First-principles data

Calculations on Mg2ZrIn4Sn (space group I4/mmm) with r2SCAN yield an Im ε_inter at ħω = 0.5 eV of 74, an Im ε_inter at ħω = 0.75 eV of 70, an Im ε_inter at ħω = 1 eV of 67, an Im ε_inter at ħω = 1.25 eV of 51, an Im ε_inter at ħω = 1.5 eV of 38 and an Im ε_inter at ħω = 2 eV of 36.
Calculations on Rh₄SnSb (space group No. 63) with r2SCAN yield an Im ε_inter at ħω = 3 eV of 13 and an Im ε_inter at ħω = 5 eV of 7.7.
With r2SCAN, we obtain for AuRhSnSe₃ (space group No. 63) an Im ε_inter at ħω = 0.5 eV of 20, an Im ε_inter at ħω = 0.75 eV of 22, an Im ε_inter at ħω = 1 eV of 16, an Im ε_inter at ħω = 1.25 eV of 16, an Im ε_inter at ħω = 1.5 eV of 17 and an Im ε_inter at ħω = 2 eV of 17.
With r2SCAN, we obtain for Y₄PtIn₃ (space group No. 123) an Im ε_inter at ħω = 0.5 eV of 36, an Im ε_inter at ħω = 0.75 eV of 47, an Im ε_inter at ħω = 1 eV of 32, an Im ε_inter at ħω = 1.25 eV of 25, an Im ε_inter at ħω = 1.5 eV of 20 and an Im ε_inter at ħω = 2 eV of 18.
With r2SCAN, we obtain for Sc₄AlC₂S (space group No. 187) an Im ε_inter at ħω = 0.5 eV of 4.2, an Im ε_inter at ħω = 0.75 eV of 17, an Im ε_inter at ħω = 1 eV of 14, an Im ε_inter at ħω = 1.25 eV of 13, an Im ε_inter at ħω = 1.5 eV of 12 and an Im ε_inter at ħω = 2 eV of 11.
With r2SCAN, we obtain for α-MnAs (space group No. 194) an Im ε_inter at ħω = 0.5 eV of 71, an Im ε_inter at ħω = 0.75 eV of 64, an Im ε_inter at ħω = 1 eV of 28, an Im ε_inter at ħω = 1.25 eV of 19, an Im ε_inter at ħω = 1.5 eV of 15 and an Im ε_inter at ħω = 2 eV of 13.
With r2SCAN, we obtain for HfV₂Al₄ (space group No. 139) an Im ε_inter at ħω = 3 eV of 12 and an Im ε_inter at ħω = 5 eV of 14.
Calculations on BaIr₂In₈ (space group No. 12) with r2SCAN yield an Im ε_inter at ħω = 3 eV of 15 and an Im ε_inter at ħω = 5 eV of 6.6.